[r2SCAN] non-polar orthorhombic (Pbcn) Hf0.5Zr0.5O2 with Se on 6.25% of the anion sites, relaxed lattice parameters and positions (zero stress), one Hf16Zr16O60Se4 SQS, no configurational averaging (remark: not checked against measurements): theoretical band gap (counting any defect levels) = 2.85 eV
[r2SCAN-D4//ωB97X-D3(BJ)] gas-phase oxidative addition Ru(cod)(CO)2 + CH4 → RuH(CH3)(cod)(CO)2, cod: 1,5-cyclooctadiene (remark: the same calculation in ωB97M-V missed its lab check on activation energies): activation enthalpy ΔH‡ at 298 K for the singlet pathway from isolated reactants = 66.8 kJ mol⁻¹
[one-shot HSE06 on r2SCAN+rVV10 orbitals and geometries] free-standing HfO2 slab (parent phase: antipolar orthorhombic Pbca, orientation: (001), cation layers: 5), pristine surface, indexed using lattice parameters 10.0, 5.2 and 5.0 Å (remark: not checked against measurements; it may have no barrier to the lower form; only metastable): surface energy σ (mean of both faces) = 1.76 J m-2, excess energy over the monoclinic bulk crystal (space group P21/c) = 628.4 meV per cation
[TASK on r2SCAN geometries] Zn2SnO4 (P4122) with H/(H+O) = 1.56% (7.7×10²⁰ cm⁻³), q = 0 dopants repeated periodically, site bonded to 3 Zn and 1 Sn, r2SCAN lattice constants of the undoped host, site point group 1, spin-orbit omitted (remark: the same calculation in HSE06 missed its lab check): optical effective mass along the c axis (undoped host, rigid bands, same electron concentration) = 0.421 m_0, m_opt,⊥c (undoped host, RBA, matched electron concentration) = 0.414 m_0
[r2SCAN] interstitial H near the interface of monoclinic ZrO2(001) on amorphous SiO2, 1.5 Å into the amorphous SiO2 from interface 1, bonded to 1 O at charge +1, bonded to 1 Si at charge -1 (remark: one site in one model; a metastable level in HSE06; includes a wider rearrangement of the stack; the H stays a proton, with its electrons on the stack's own atoms; the same calculation in HSE06 missed its lab check): trap energy above the monoclinic ZrO2 valence band, 0/-1 transition = 2.64 eV
[r2SCAN molecular dynamics] Cl-modified TiN(100) (1.4 Cl nm⁻² added to the bare surface), recoil ejection of TiCl from the surface, 0.71 nm² cell, 0 K, one simulation of a 8.739 eV kick along the outward normal to the whole TiCl unit, which is anchored by 5 Ti-N bonds and whose Ti sits 2.35 Å below the top atom: attractive force drawing TiCl back to the surface after 13.2 fs = 2.93 eV/Å, attractive force drawing TiCl back to the surface after 24.17 fs = 4.06 eV/Å, attractive force drawing TiCl back to the surface after 38.94 fs = 3.96 eV/Å, attractive force drawing TiCl back to the surface after 58.43 fs = 2.64 eV/Å, attractive force drawing TiCl back to the surface after 80.88 fs = 1.44 eV/Å, attractive force drawing TiCl back to the surface after 111.76 fs = 0.81 eV/Å
[HSE06 on r2SCAN geometries] amorphous In2O3, O atom (bonded to 3 In at 2.04 to 2.09 Å), defect-free, quenched sample 5 (remark: such values missed their lab check; a learned potential made the glass): ¹⁷O quadrupole coupling constant (C_Q) = 5.09 MHz
[r2SCAN+rVV10] a-Si3N4 with 4.3 NH2 sites/nm² and 4.3 NH sites/nm², band of the antisymmetric N-H stretch of hydrogen-bonded NH2 bonded to Si (one mode per cell) at the reacting site before the step N-H* + Hf(NMe2)4 → N-Hf(NMe2)3* + HNMe2, 1.2 nm² supercell (remark: not checked against measurements; one small patch, and a learned potential made the glass): out-of-plane IR intensity per cell = 1.0 km/mol
[BEEF-vdW on rescaled rev-vdW-DF2 geometries] Si/Ti-terminated TiSi(210) with one outermost Si atom replaced by Sn, axis convention b < c < a (remark: the same calculation in rev-vdW-DF2 missed its lab check on pure metals; run without spin, though it may be magnetic): ΔE_sub for host + α-Sn(s) → Sn-substituted host + Si(s) = 0.27 eV, energy of the impurity at this site relative to the same kind of site 5.0 Å deep (negative means more stable here) = -1.88 eV
[harmonic transition-state theory on RPBE//rev-vdW-DF2] step P(CH3)2* → PCH3* + CH3* on the (001) surface of η2-CuAl (b < c < a) with Al/Cu termination: log10 of the forward rate coefficient in s⁻¹ at 200 °C = -5.9, log10 of the forward rate coefficient in s⁻¹ at 300 °C = -2.5, log10 of the forward rate coefficient in s⁻¹ at 400 °C = -0.2, log10 of the reverse rate constant in s⁻¹ at 300 °C, per site at unit coverages = -5.8
[r2SCAN on r2SCAN+rVV10 geometries] Pca2_1 ZrO2 (011) slab in vacuum (8 cation layers), polar axis along c, 3 HCl adsorbed on each surface per 38 Å² cell (remark: not checked against measurements; includes the effect of the field from its faces' net charge; the bare film is only metastable; it may have no barrier to the lower form; only metastable): [E(slab + n HCl) − E(bare slab) − n E(HCl)]/n = -1.403 eV
[rev-vdW-DF2] the reaction cyclo[CH(SiI2)CHCHCHCH]* → cyclo[CH(SiI)CHCHCHCH]* + I* on Si-terminated hexagonal MoSi2(10-11) (remark: the saddle has no imaginary mode on a rigid slab; the barrier may be too low, as DFT didn't follow the whole path): dTS(I-Si), breaking bond = 3.29 Å, net Bader charge on the adsorbate in the activated complex = -1.27 e, E_ZPE(TS) − E_ZPE(IS) = -0.01 eV
[HSE06] 1T-ZrS2 (monolayer, free-standing), defect: Pd adatom: most stable charge state for EF at midgap = 0.00 e, upper limit of the stable charge-state range = 1 e, lowest accessible stable charge state q = 0.00 e
[r2SCAN molecular dynamics] pristine Al(100) after an uptake of 3.1 F atoms nm⁻², recoil ejection of F from the surface, individual trajectory of fluorine recoiling perpendicularly outward from the very top of the slab, initial kinetic energy 8.192 eV, 1 F–Al bond to the surface, 0 K, 1.27 nm² cell: sphere-integrated magnetic moment on the F after 6.17 fs = 0.00 μ_B, sphere-integrated magnetic moment on the F after 13.57 fs = 0.00 μ_B, sphere-integrated magnetic moment on the F after 21.19 fs = 0.00 μ_B, sphere-integrated magnetic moment on the F after 32.42 fs = 0.34 μ_B, sphere-integrated magnetic moment on the F after 45.57 fs = 0.41 μ_B, sphere-integrated magnetic moment on the F after 57.59 fs = 0.45 μ_B
[DLPNO-CCSD(T)/CBS//B3LYP-D4 plus ωB97M-V/SMD solvation] cleavage of the Si–Si bond in the Si cluster model SiF3-SiH3 by aqueous NH2O⁻, 1 M etchant, 3 more waters treated explicitly, associative channel (remark: this method missed its lab check; no saddle was found, so a constrained structure stands in for it): relative Gibbs energy of TS1 (Si-N formation, 25 °C, separated reactants taken as zero) = 42.3 kJ mol⁻¹
[HSE06] fluorite CaF2, La replacing Ca adjacent to La replacing Ca, lowest-energy configuration for each charge state (remark: the pair may not be bound; not checked against measurements): relaxation volume at charge +2, Fermi level at the top of the valence band = 23.4 Å³, relaxation volume in charge state +2 with the Fermi level at the conduction band minimum = 47.7 Å³, minimum dE_f/dε over defect orientations for biaxial tensile strain in the (001) plane, q = +2, EF at the VBM = -183 meV/%, upper bound over defect orientations of the formation energy change per unit tensile biaxial strain in the (001) plane, charge +2, Fermi level at VBM = -178 meV/%, lowest slope of formation energy vs. tensile strain among defect orientations, uniaxial stress along [110], charge +2, Fermi level at the valence band maximum = -49 meV/%, strain coefficient of the formation energy (tension positive) for uniaxial loading along [110] with free lateral relaxation, most positive over orientations, charge +2, Fermi level at EV = -46 meV/%
[r2SCAN-D4//rev-vdW-DF2] solid C8H20Sb2 (SMILES C[CH2][Sb]([CH2]C)[Sb]([CH2]C)[CH2]C), crystal of discrete molecules packed in P21/c, 4 f.u. in the primitive cell (remark: the same calculation in rev-vdW-DF2 missed its lab check on differences between like compounds; the crystal's bond lengths may be wrong, to judge by measurements; the crystal's structure is less sure, from a coarse mesh): vibrationless sublimation energy Δ_subE at 0 K = 101.3 kJ mol⁻¹, subl. enthalpy (298 K) = 99.1 kJ mol⁻¹, D4 dispersion contribution to the static sublimation energy = 57.8 kJ mol⁻¹
[transition-state theory on r2SCAN+rVV10] single palladium adatom at a close-packed step of Mo(110) (remark: this method missed its lab check on barriers; the slab's magnetism may be an artefact): hopping rate per path along the step edge, at its foot, at 25 °C = 3.7e+06 s⁻¹, hopping rate per path along the step edge, at its foot, at 100 °C = 5.1e+07 s⁻¹, hopping rate per path along the step edge, at its foot, at 250 °C = 1e+09 s⁻¹, hopping rate per path along the step edge, at its foot, at 400 °C = 5.5e+09 s⁻¹
[LDA] Y,F-codoped polar orthorhombic Hf0.5Zr0.5O2 (Pca2₁) with Y on 3.12% of cation sites and F on 1.56% of anion sites, zero stress, single Zr16Hf15YO63F SQS, lowest-energy unconstrained switching path found, 32 f.u. reversed (remark: not checked against measurements): polarisation switching barrier = 54.1 meV per formula unit
[RPBE//r2SCAN+rVV10] otherwise uncovered germanium (001) surface with 2×1 periodicity, reaction Br* + H* → HBr(g) (recombinative desorption) at facing atoms of two dimer rows (Ge-Br and Sn-H), surface cell area 2.56 nm² (remark: not checked against measurements): ΔE_rxn (separated products) = 0.78 eV, reaction energy ΔE before by-product desorption, products adsorbed = 0.77 eV, energy of desorption of the gaseous product = 0.01 eV
[rev-vdW-DF2//r2SCAN+rVV10] glassy ZrF4, ligand transfer F* + AlCl(CH3)2 → Cl* + AlF(CH3)2, which hands Cl to a top Zr atom (originally bonded to 6 F), surface unit cell of 1.39 nm² (remark: r2SCAN+rVV10 missed its lab check on barriers; a higher saddle may lie on the way; a lower path may exist; one site of one small amorphous model): activation energy from the adsorbed state = 0.42 eV, ETS relative to the separated reactants = -0.86 eV, transition-state energy relative to the adsorbed products = 0.36 eV
[r2SCAN] Si dangling bond (backed by three O) with B in place of the Si near the interface of SiO2 on Si0.5Ge0.5(001) strained to Si, at a depth of 3.2 Å in amorphous SiO2 from interface 2 (remark: one site in one model; not checked against measurements): passivation reaction energy (negative if exothermic) exchanging atoms with α-rhombohedral B and Si (Fermi level at mid-gap of Si0.5Ge0.5) = -0.96 eV
[HSE06] magnesium oxide MgO, Mg vacancy adjacent to Ga replacing Mg, charge 0, spin 1/2, about Cs symmetry, nucleus: Ga with 6 O at 1.95 to 2.13 Å, part of the defect, 4.6 Å from the atom with the most spin (remark: HSE06, which gave the structure, may spread the hole too far): ⁶⁹Ga quadrupolar coupling constant CQ = -8.60 MHz, η = 0.40, Voronoi spin population of the atom = 0.000 electrons
[HISS] wurtzite BeO, Li replacing Be, M_tot = 1 μ_B at q = 0, M_tot = 0 μ_B at q = -1 (remark: from an extrapolated curve; such barriers missed their lab check, and real ones can be far lower): classical barrier for hole capture at charge state -1 (configuration-coordinate diagram) = 0.00 eV, non-radiative hole-capture barrier by Marcus theory, starting from charge state -1 = 0.01 eV